First-principles data

Task: estimate the r2SCAN meta-GGA result for Pt<sub>3</sub>Pd in No. 139.
Answer: magnetization 0.28 T and spin polarization of the density of states at the Fermi level -25 %

Task: estimate the r2SCAN+rVV10 result for C<sub>10</sub>H<sub>20</sub>MoN<sub>2</sub>O<sub>2</sub> in No. 2.
Answer: hole effective mass m<sub>h</sub>* at 4° from [010] 33 m_e

Q: What does r2SCAN meta-GGA give for Li3Cr2TiSe6 in C2/m?
A: The average Bader volume of Li is 3.8 Å^3, the average Bader volume of Cr is 10.7 Å^3, the average Bader volume of Ti is 10.5 Å^3 and the average Bader volume of Se is 30.4 Å^3.

Task: estimate the r2SCAN meta-GGA result for Ti5NbRh6 in Immm.
Answer: width of the photon-energy range with hyperbolic dispersion 0.00 eV and interband ε<sub>2</sub> averaged over 800–2500 nm 48

Task: estimate the r2SCAN meta-GGA result for La3CoPd in P21/c.
Answer: EFG V<sub>zz</sub> (Co) 7.41 ×10²¹ V/m², Co-site field-gradient asymmetry parameter 0.93, Co NQCC (absolute value) 75.3 MHz, maximum cobalt nuclear quadrupole resonance (NQR) frequency 14.6 MHz, EFG V<sub>zz</sub> (Pd) -10.5 ×10²¹ V/m² and Pd-site field-gradient asymmetry parameter 0.94

Q: What does r2SCAN+rVV10 give for C<sub>14</sub>H<sub>11</sub>O<sub>4</sub>Rb in No. 15?
A: The formation energy relative to the convex hull is 145 meV/atom, the cohesive energy E<sub>c</sub> is 5.25 eV per atom and the D<sub>calc</sub> is 1.79 g/cm^3.

Task: estimate the r2SCAN meta-GGA result for Pd<sub>2</sub>ScLi in No. 123.
Answer: imaginary dielectric function ε<sub>2</sub> (interband only) at 3 eV 7.5 and imaginary dielectric function ε<sub>2</sub> (interband only) at 5 eV 10

Q: What does r2SCAN meta-GGA give for Sr<sub>2</sub>Zn(OH)<sub>6</sub> (strontium hexahydroxozincate) in No. 14?
A: The pressure derivative of the band gap is 64.5 meV/GPa, the calculated derivative of the band gap with respect to ln V is -3.89 eV, the calculated a<sub>V</sub> (lowest direct gap) is -3.89 eV and the bulk modulus (K) is 60.4 GPa.

Q: What does r2SCAN+rVV10 give for Rb2As2Se3S in P1?
A: The Rb 4p electron count per atom (filled states) is 6.0, the band center ε_4p − E<sub>VBM</sub> of occupied Rb states is -10.48 eV, the As 4s electron count per atom (filled states) is 1.8, the band center ε_4s − E<sub>VBM</sub> of occupied As states is -10.28 eV, the As 4p electron count per atom (filled states) is 2.9 and the Se 4p electron count per atom (filled states) is 4.6.

Q: What does r2SCAN+U give for RhTiF₆ in P-1, triclinic?
A: The average Bader volume of Rh is 14.8 Å^3, the average Bader volume of Ti is 6.6 Å^3 and the average Bader volume of F is 14.0 Å^3.

Q: What does r2SCAN meta-GGA give for Bi<sub>4</sub>PtPd<sub>2</sub> in No. 166?
A: The E<sub>f</sub> is -0.22 eV per atom.

Task: estimate the r2SCAN meta-GGA result for Ni<sub>9</sub>Cr<sub>2</sub>W in No. 123.
Answer: C11 301 GPa, C12 165 GPa, C13 169 GPa, C33 291 GPa, C44 137 GPa and C66 137 GPa